DFT results

- alpha-pentatantalum trisilicide: r2SCAN colour CIELAB (L*) 78, colour CIELAB (a*) 1, colour CIELAB (b*) 2, colour CIELAB (C*) 2
- Hf3CoAl3Si2 [P-62m]: r2SCAN permittivity at 633 nm (ε1) 7.6, permittivity at 633 nm (ε2) 25
- Ti5CN4 [Immm]: r2SCAN states at the Fermi level per eV per atom of its element (Ti 3d) 0.62, states at the Fermi level per eV per atom of its element (C 2p) 0.12, states at the Fermi level per eV per atom of its element (N 2p) 0.10
- NaPb2ScCl8 [P2/m]: r²SCAN+rVV10 electrons per atom (filled shells, Pb 6s) 2.0, band centre from the valence band top (filled shells, Pb 6s) -5.91 eV, electrons per atom (filled shells, Pb 6p) 1.2, electrons per atom (filled shells, Sc 3d) 1.5, electrons per atom (filled shells, Cl 3p) 5.5, band centre from the valence band top (filled shells, Cl 3p) -1.92 eV